DFT results

(101) SbTeSe₃ surface [P1̄] by r²SCAN+rVV10 -> IP 5.19 eV
Ba₃AlAs₃ (barium aluminum arsenide) [Cmce], (001) face by r²SCAN+rVV10 -> IP 2.95 eV
CuZn₃InS₅ (copper zinc indium sulfide) [C222₁], (101) face by r2SCAN -> IP 5.41 eV
zircon-type ScPO4 [I41/amd], (100) surface by r²SCAN+rVV10 -> IP 7.94 eV